- TiFe (space group Pm-3m), neutral Fe vacancy, 32-atom cell: DFT (r2SCAN) density of states within about 0.4 eV of the Fermi level 0.297 states/eV per atom
- tetragonal In2BP2As (space group I-4m2): DFT (r2SCAN) density of states within about 0.4 eV of the Fermi level 0.060 states/eV per atom
- monoclinic iridium palladium nickel silicide (Ir2PdNiSi4) (space group Pm): PW91 density of states within about 0.4 eV of the Fermi level 0.260 states/eV per atom
- LiAgPdH2 (space group Cmcm): WC density of states within about 0.4 eV of the Fermi level 0.124 states/eV per atom
- orthorhombic titanium tungsten nitride (TiWN2) (space group Imm2): DFT (PBE) density of states within about 0.4 eV of the Fermi level 0.092 states/eV per atom
- A15 Ta3Sb: DFT (r2SCAN) density of states within about 0.4 eV of the Fermi level 0.405 states/eV per atom
- Cu2NF (space group P-4m2), C substituting for N, 12.5% C: PBE+D3(BJ) density of states within about 0.4 eV of the Fermi level 0.361 states/eV per atom
- Pd2SiGe (space group Pmc21), C substituting for Si, 1 in 8: DFT (r2SCAN) density of states within about 0.4 eV of the Fermi level 0.270 states/eV per atom
- orthorhombic titanium iridium oxide (TiIrO4) (space group Cmmm), neutral vacancy on the Ir sublattice (V(Ir)), supercell of 24 atoms: DFT (r2SCAN) density of states within about 0.4 eV of the Fermi level 0.488 states/eV per atom
- Sn2GeSi (space group R3m), Sb substituting for Ge, 25% Sb: DFT (PBEsol) density of states within about 0.4 eV of the Fermi level 0.261 states/eV per atom
- monoclinic In3Ga2Te3Se2 (space group C2/m), Br at the Se position (Br(Se)), with 25% bromine: DFT (PBEsol) density of states within about 0.4 eV of the Fermi level 0.440 states/eV per atom
- monoclinic Ti6GaAl5 intermetallic (space group C2/m): DFT (PBEsol) density of states within about 0.4 eV of the Fermi level 0.859 states/eV per atom, shear modulus (Hill average) 71.53 GPa, Young's modulus (Hill average) 179.4 GPa